Calculated properties

thermal ALD of MoSi2 on Si-terminated hexagonal MoSi2(10-11) from MoH2Cp2, then SiCl4, then H2, doses: 10 Pa for 2 s then 100 Pa for 10 s then 100 Pa for 10 s, with 5 s purges; a mean-field microkinetic model on optB88-vdW//rev-vdW-DF2 (worse than guessing on published processes) (remark: this model missed its lab check; growth from the precursor alone may be false; the model has no sink for the precursor's carbon, so any that stays limits growth; no growth of MoSi2, with solid C favoured; that may be false, as this functional puts deposition too far uphill); net Mo GPC at 200 °C 0.00 atoms/nm²; net Si GPC at 200 °C 0.00 atoms/nm²; net Mo GPC at 300 °C 0.0087 atoms/nm²; net Si GPC at 300 °C 0.00 atoms/nm²
GaN (P63mc, No. 186), lattice N atom given an initial recoil energy, wurtzite phase, primary knock-on atom with 4 Ga nearest neighbors, 192-atom simulation cell, T = 0 K, initial velocity along [0.19 0.81 -1 0.17], 14° from the vector to a nearest neighbor, aimed 0.5 Å wide of the Ga atom 1.9 Å ahead, one 20.6 eV recoil event; r²SCAN molecular dynamics; PKA displacement magnitude Δr(t = 2.67 fs) 0.44 Å; PKA displacement magnitude Δr(t = 4.02 fs) 0.63 Å; PKA displacement magnitude Δr(t = 5.44 fs) 0.78 Å; PKA displacement magnitude Δr(t = 8.08 fs) 0.85 Å; PKA displacement magnitude Δr(t = 11.95 fs) 0.79 Å; PKA displacement magnitude Δr(t = 17.55 fs) 1.00 Å
bulk ZnF2 (P42/mnm), etch reaction ZnF2(s) + 2 Hacnac(g) → Zn(acnac)2(g) + 2 HF(g) (acnac = 4-iminopent-2-en-2-olate); ωB97M-V//r²SCAN+rVV10 (remark: only r2SCAN+rVV10 has a lab check's verdict); total reaction energy per atom removed 1.76 eV
SiH2Cl2 + CH3SH → SiH2ClSCH3 + HCl (gas-phase protonolysis); PBE0-D3(BJ)//ωB97X-D3(BJ) (remark: the same calculation in ωB97M-V missed its lab check on activation energies; part of the path wasn't followed, so the barrier may be higher); ΔH‡(298 K) relative to separated reactants on the singlet surface 75.2 kJ mol⁻¹
zinc-blende InP (F-43m), In on P's site, net spin 1 μB at charge -1 and 0 μB at charge -2; DFT-HSE06 (remark: such energies were too low in their lab check); vertical optical ionization energy, electron to the conduction band, initial charge state -2 0.30 eV; E_em for hole capture at q = -2 (vertical, if radiative) 1.05 eV
hydroxylated anatase TiO2(001) surface (4.7 terminal OH/nm²), Cl atom (bonded to Si, and to Ti of the surface) of intact adsorbed SiH2Cl2, areal coverage of 0.78 per square nanometer; HSE06 ΔSCF on r²SCAN+rVV10 geometries (remark: its lab check passed, but had no case like this; the real surface's full reconstruction is left out; partly dissociated, with a bond stretched by over 18%); Cl 2p3/2 BE (vs. E_vac of the adsorbate-free surface, one-point calibration to experiment) 204.23 eV
the reaction RhCl(CO)2* → RhCl(CO)* + CO* on Si-terminated MnP-type RhSi(011) (axes b < a < c) precovered with 3.8 N(CH3)2 per nm², 1.58 nm² cell; harmonic transition-state theory on rev-vdW-DF2 (remark: this method missed its lab check on clean surfaces' barriers; may be too fast, as any rise to the separated fragments isn't counted); log10(k_f/s⁻¹) at 200 °C 3.0; log10(k_f/s⁻¹) at 300 °C 4.8; log10(k_f/s⁻¹) at 400 °C 6.0; log10(s_r) at 300 °C, with s_r the reactive sticking coefficient without blocking by the layer 0.0
Cu/Cu(100), single adatom at a close-packed step with alternating Cu and Ge edge atoms; transition-state theory on PBEsol with r²SCAN+rVV10's prefactor (remark: the same calculation in r2SCAN+rVV10 missed its lab check on barriers; the added element's arrangement is assumed); step-edge diffusion hop rate per path along the lower side of the step at 25 °C 1.2e+06 s⁻¹
bare Co(0001), C atom (bonded to 2 O and C) of intact adsorbed EtCOOH, coverage 1.19 per nm²; r²SCAN+rVV10; min. C-O bond distance 1.25 Å; largest bond length d(C–O) 1.31 Å; C–C bond length 1.49 Å; Δz above the uppermost heavy atom of the adsorbate-free surface 2.9 Å
splitting of surface-bound SiH3N(CH3)2 into adsorbed SiH2N(CH3)2 and one hydrogen adatom on the silicon-terminated (10-12) face of TaSi2 precovered with 6.5 iodine atoms per square nanometer, surface cell area 1.53 nm²; RPBE//rev-vdW-DF2 (remark: the surface itself rearranges; the search may have missed a lower arrangement of the layer); transition-state energy referenced to the vapour-phase reactant 3.30 eV
amorphous Ga-Zn oxide (Ga:Zn = 5:1), O atom (neighbours Zn at 1.89 Å (which has 3 O), Ga at 1.91 Å (5 O), Ga at 1.94 Å (6 O)), defect-free, quenched sample 6, 1 eV broadening, energy scale calibrated to ZnO's measured peak; r²SCAN with a full core hole (remark: such values missed their lab check; a learned potential made the glass); photon energy at which the O K-edge absorption cross section first reaches 0.25 Mb 532.12 eV; intensity-weighted mean energy of the O K-edge absorption (528–548 eV) 538.88 eV; O K-edge XAS peak position (1st of 4 peaks) 534.0 eV; hν at the 2nd of 4 O K-edge absorption maxima 537.1 eV; O K-edge XANES peak position (peak 3 of 4) 540.3 eV; O K-edge XAS peak position (4th of 4 peaks) 546.9 eV
Ni (Fm-3m, No. 225), (001)[110] shear loading, all other σ_ij = 0; DFT-PBEsol; true shear stress at a shear strain of 1.4% 2.10 GPa; true shear stress at a shear strain of 3.5% 5.16 GPa; true shear stress at a shear strain of 7% 9.78 GPa; true shear stress at a shear strain of 10.5% 13.6 GPa; true shear stress at a shear strain of 14% 16.4 GPa
baddeleyite-type HfO2, Lu_Hf–Ta_Hf pair, charge -1, spin 1/2, about C1 symmetry, nucleus: O with 1 Ta at 2.03 Å and 2 Hf at 2.07 to 2.12 Å, 2.03 Å from the atom with the most spin; DFT-HSE06; a_iso(¹⁷O) 4.07 MHz; uniaxial hyperfine constant b of the oxygen-17 nucleus (A∥ = a + 2b) -3.32 MHz; quadrupolar coupling constant χ of oxygen-17 -1.66 MHz; η_Q 0.85; Voronoi atomic spin population ρ 0.035 electrons; integrated s spin density inside the atomic PAW sphere -0.001 electrons
Se-substituted InN (P63mc, N-site dopant fraction 1.39%, dopant density 4.5×10²⁰ cm⁻³), periodic dopants in the neutral charge state, lattice vectors of the r2SCAN-relaxed undoped host, spin-orbit effects omitted; LAK on r²SCAN geometries (remark: the same calculation in HSE06 missed its lab check); m_opt,∥c (undoped host, RBA, matched electron concentration) 0.307 m_e; conductivity effective mass perpendicular to c (pristine host, rigid-band model, same electron density) 0.334 m_e
amorphous InZnO_x (In/Zn = 1/2), In atom (bonded to 5 O at 2.07 to 2.51 Å), quenched sample no. 6, free of defects; LAK on r²SCAN geometries (remark: such values missed their lab check, which had only other elements; a learned potential made the glass); ¹¹⁵In nuclear quadrupole coupling constant (C_Q) -145 MHz
slab of Si(111) whose top-layer atoms are each capped with one Br, etch step (*Si)3SiBr + H2O(g) → (*Si)2SiBr(OH) + *SiH (H2O breaking the Si-Si back bond), 1.15 nm² surface cell; HSE06-D3(BJ)//r²SCAN+rVV10 with a ωB97M-V cluster correction (remark: not checked against measurements); energy change on adsorption of the intact reactant (negative if bound) -0.14 eV
single Mo adatom on the Al_0.75Ga_0.25 top layer of Al(111); r²SCAN+rVV10 (remark: this method missed its lab check on metal adatoms; functionals disagree on its spin; the added element's arrangement is assumed; one such structure, met by chance); ΔE_ads relative to the free atom, after incorporation into or rearrangement of the surface -3.022 eV
HfZrO4 (Pc, No. 7), Al_Zr–W_Hf pair, polar orthorhombic phase, Hf and Zr in alternate (001) planes, charge +2, spin 1/2, about C1 symmetry, nucleus: Zr with 7 O at 2.06 to 2.30 Å, 3.64 Å from the atom with the most spin; DFT-HSE06; ⁹¹Zr quadrupole coupling constant C_Q -17.7 MHz; η_Q 0.81; Voronoi atomic spin population ρ -0.001 electrons; integrated s spin density inside the atomic PAW sphere -0.001 electrons; d-orbital spin population in the atom's PAW sphere -0.001 electrons
gaseous GeH(CF3), name: hydrido(trifluoromethyl)germanium; G0W0@ωB97X-D3(BJ)//ωB97X-D3(BJ) (remark: not checked against measurements); binding energy of occupied level 9 counted down from the HOMO, degenerate levels counted once 23.1 eV; binding energy of occupied level 10 counted down from the HOMO, degenerate levels counted once 37.7 eV; binding energy of occupied level 11 counted down from the HOMO, degenerate levels counted once 40.1 eV
amorphous InZnO_x (In/Zn = 2/1), In atom (bonded to 6 O; to 5 O without the defect; 2.83 Å from the defect) at an O vacancy holding one H (charge +1; as H on metal; the missing O was bonded to 4 In; nearest metals In at 1.9 Å, In at 2.4 Å, In at 2.4 Å, In at 2.8 Å and Zn at 3.5 Å); LAK on r²SCAN geometries (remark: such values missed their lab check, which had only other elements; a learned potential made the glass); ¹¹⁵In nuclear quadrupole coupling constant (C_Q) 373 MHz
reactant complex of the gas-phase abstraction Ta((CH3)3CN)(N(CH3)2)3 + CH3 → Ta((CH3)3CN)(CH3NCH2)(N(CH3)2)2 + CH4, doublet state; PBE0-D3(BJ)//ωB97X-D3(BJ) (remark: not checked against measurements); ΔH_298 with respect to the isolated reactants -5.0 kJ mol⁻¹
clean Pt(111) surface, C atom (in CH3; bonded to 3 H, and to Pt of the surface) of the adsorbed product of the step AlMe2(OiPr) → AlMe(OiPr)* + Me*, areal coverage of 0.94 per square nanometer; PBEsol ΔSCF on r²SCAN+rVV10 geometries (remark: its lab check passed, but had no case like this; the program warned about the relaxation's electronic state; the product may have lower forms); E_B(C 1s) (E_F = 0, calibrated to one experimental line) 282.94 eV
one N2 molecule on free-standing pristine graphene; rev-vdW-DF2 on r²SCAN+rVV10 geometries (remark: r2SCAN+rVV10 missed its lab check on the few such cases measured; bonds of the sheet break open; one such state, which may not be the lowest); ΔE_chem vs free gas 6.17 eV
ZB AlN containing 25% zinc and 25% tin (cation basis), 0 GPa, Al24Zn12Sn12N48 quasirandom supercell, single configuration; r²SCAN+rVV10; effective coordination number of Al 3.9; d_mean(Al), bond length 1.898 Å; effective coordination number of Sn 4.0; d_mean(Sn), bond length 2.056 Å; effective coordination number of Zn 3.9; d_mean(Zn), bond length 2.033 Å
bare Au(111) surface, ordered monolayer of the thiol C6H5F9S (R-SH → RS* + ½ H2, R = 1H,1H,2H,2H-perfluorohexyl), 2.75 molecules/nm², 1 per cell; optB88-vdW on rev-vdW-DF2 geometries (remark: not checked against measurements; without the metal adatoms that real thiolates bind; without the herringbone reconstruction); grafting energy per molecule from the vapour onto the ungrafted surface (favourable when negative) -1.22 eV
Ti (P63/mmc, No. 194), non-close-packed step running along [1-100] on the (0001) surface, average of the two alternating single-layer steps on the unreconstructed stepped (11-29) surface with 6.5 Å wide terraces; DFT-PBEsol (remark: such dipoles came out smaller than the few measured ones); step-induced dipole moment μ per edge repeat (μ > 0 lowers the work function) 0.708 D
gas-phase ion-pair formation e⁻ + IrH(chd) → IrH⁻ + chd⁺ + e⁻, chd: 1,3-cyclohexadiene; CCSD(T)//ωB97X-D3(BJ) (remark: not checked against measurements; some of this molecule's thresholds have a large triples correction); thermodynamic energy threshold E_thr at 0 K 9.97 eV
Ge, S_Ge–F_i pair, at the measured lattice, charge -1, atom: S with 2 Ge at 2.28 Å and 1 F at 2.78 Å, part of the defect; PBEsol ΔSCF on r²SCAN geometries (remark: such values missed their lab check, which had only other elements; one k-point can split like atoms by about 0.3 eV; less sure, as charge may have moved towards the hole); S 2p binding energy minus that of sulfur substituting for germanium in charge state 0 -0.89 eV
borophosphosilicate glass (Si28B6P4O75, B:P:Si = 3:2:14), reaction B-O + H2S → B-SH + H-O of one molecule with one B-O bond, at a single typical bond 1.35 Å long, where the attacked boron has 3 B–O bonds and the leaving oxygen has 1 O–B and 1 O–Si bonds 142° apart; transition-state theory on r²SCAN+rVV10 (remark: not checked against measurements; the glass is a bond-switching model; may be several orders of magnitude too high; no tunnelling or back reaction); decadic logarithm of the rate coefficient in s⁻¹ for a molecule in the site neighbouring the bond at 25 °C -20.2; log10 per-bond rate (s⁻¹, equilibrated with 1 bar of gas, 25 °C) -26.6
Ti-doped 4H-SiC (P6₃mc, 3.0×10²¹ cm⁻³, 6.25% of C sites substituted), neutral impurity under periodic boundary conditions, cubic-like (k) site surrounded by 4 Si, site-symmetry group m (C_s), cell held at the undoped r2SCAN lattice, without spin-orbit coupling; HSE06 on r²SCAN geometries (remark: not checked against measurements); calculated E_g (undoped host) 3.137 eV
Ta2N (P-31m, No. 162), vacancy-mediated yttrium diffusion, substitutional on the Ta site, paired with V_Ta; DFT-r2SCAN (remark: not checked against measurements); solute–vacancy binding enthalpy at 0 K (positive when the pair is bound) 0.08 eV
the reaction SiH3Cl* → SiH3* + Cl* on Co/Si-terminated CoSi(100) precovered with 1.9 (EtCp) per nm², 1.56 nm² cell; rev-vdW-DF2; TS Si···Cl distance (bond cleavage) 2.93 Å; magnitude of the TS imaginary frequency with the slab atoms held fixed 77 cm-1; transition-state net Bader charge of the adsorbate -0.43 e; E_ZPE(TS) − E_ZPE(IS) -0.01 eV